Calculated properties

We ran scalar-relativistic r2SCAN on an isolated pair of neutral Ne and Ba atoms (lowest electronic state found, classical scattering by the repulsive part of the potential, Ne striking Ba at rest, by laboratory energy) (remark: not checked against measurements; the basis may hold a barely bound electron too tightly) and found that its nuclear stopping cross section at 3441 eV is 383 eV Å².
When an In atom (with a share of the trapped electrons; neighbours O at 2.11, 2.23, 2.27 and 2.32 Å; nearest metal Zn at 2.53 Å; 2.53 Å from the defect) at interstitial H (charge -1; as a hydroxyl; nearest metals Zn at 2.3 Å, In at 2.5 Å, In at 2.6 Å, In at 2.6 Å and In at 2.8 Å) in amorphous InGaZnO_x (In/Ga/Zn molar ratio 4/1/1) is calculated with LAK ΔSCF on r2SCAN geometries (remark: not checked against measurements; a learned potential made the glass; it may ionize in a larger cell; metals trap two of the electrons, and in HSE06 such forms are almost never as stable as charge +1; without the cell's charged background, about 0.2 eV higher per unit of positive charge), the In 3d BE shift vs. mean In BE of the defect-free film is -0.58 eV.
When Si on Se's site in free-standing monolayer 2H-MoSe2 is calculated with rev-vdW-DF2 (remark: such values missed their lab check), the (0/-1) defect level above the top of the valence band is 0.96 eV, the (0/-1) defect level below the bottom of the conduction band is 0.53 eV and the Fermi-level position of the 0/-1 charge-state transition, with the vacuum level as zero is -4.57 eV.
We ran r2SCAN meta-GGA on an O atom (bonded to 3 In at 2.03 to 2.11 Å) in am-In2O3 (no defects, quench #2) (remark: such values missed their lab check; a learned potential made the glass) and found that its ¹⁷O quadrupole coupling constant (C_Q) is 3.62 MHz and its quadrupole asymmetry parameter η is 0.62.
We ran r2SCAN+rVV10 on pyridine adsorbed on TiN(111), with a full layer of O in the places of the next N, and H on one O in three (non-dissociative adsorption, θ = 1.08 nm⁻²) (remark: not checked against measurements; an idealized termination) and found that its adsorption energy, defined as E(adsorbate/surface) − E(surface) − E(free adsorbate) is -0.82 eV.
When interstitial Ru in amorphous Ta3N5 (in charge state +2, mean value across supercells) is calculated with r2SCAN meta-GGA (remark: a learned potential made the glass), the Bader atomic charge of Ru at the migration starting point is 0.96 e, the total magnetic moment in the initial state of migration is 0 Bohr magnetons, the minimum Ru–neighbour separation at the beginning of the migration path is 1.99 Å and the strain energy of the glass in the initial state of migration is 1.44 eV.
We ran RPBE on self-diffusion of Ru along the hcp-Ru (20-21)/[1-210] symmetric tilt GB (remark: the same calculation in r2SCAN missed its lab check; may depend on the cell's width) and found that its Ru self-interstitial migration energy along [10-1-4] is 1.97 eV.
We ran PBEsol + Landauer transport on P solute at the Cu Σ5(210)[001] STGB (fcc) (substitutional solute on the Cu site, 7.0 atoms nm⁻²) (remark: the same calculation in r2SCAN missed its lab check on pure metals' clean boundaries; the solute changed the boundary's structure; may not be converged) and found that its solute contribution to the specific grain boundary resistance is 0.623 fΩ m², its area-normalized resistance is 0.762 fΩ m², its mean reflection coefficient for electrons is 46.9 % and its Landauer conductance per unit area is 0.6156 ×10¹⁵ S/m².
When a nearest-neighbor N_O–As_Si pair in α-quartz SiO2 [No. 154] (charge +1, spin 1/2, about C1 symmetry, nucleus: As with 3 O at 1.68 Å and 1 N at 1.76 Å, part of the defect, 1.76 Å from the atom with the most spin) is calculated with PBEsol on HSE06 geometries (remark: the isotropic part lacks core polarization; in a test radical the isotropic part was over 25% off the all-electron value), the isotropic hyperfine coupling to arsenic-75 is -115 MHz and the b(⁷⁵As) (anisotropic hf term, A∥ = a + 2b) is -2.78 MHz.
We ran HSE06-D3//r2SCAN+rVV10 on 1,3-dimethylimidazol-2-ylidene adsorbed on diamond(100)-(2×1), with one H on each dimer atom (non-dissociative adsorption, θ = 0.99 nm⁻²) (remark: not checked against measurements) and found that its adsorption energy, defined as E(adsorbate/surface) − E(surface) − E(free adsorbate) is -0.51 eV.
When an unsupported 6-cation-layer (001) slab cleaved from ferroelectric o-HfO2 (Pca21) (polar axis c, 1×2 cell, with 2 × (OH⁻ added on the positive face and H⁺ added on the negative face), doped with 1 La for Hf and 1 interstitial H per 52 Å² cell, dopants in the outermost cation layer at the polarization's negative face) is calculated with LDA on r2SCAN+rVV10 geometries (remark: the same calculation in r2SCAN+rVV10 missed its lab check), the segregation energy relative to the film center (negative if favorable) is -1.991 eV per La.
When the gas-phase oxidative addition Pt(acac)2 + HCl → PtH(acac)2Cl (acac: acetylacetonate) is calculated with r2SCAN-D4//ωB97X-D3(BJ) (remark: the same calculation in ωB97M-V missed its lab check on activation energies; a far lower saddle may exist), the activation enthalpy at 298 K relative to the separated reactants on the singlet surface is 238.6 kJ/mol.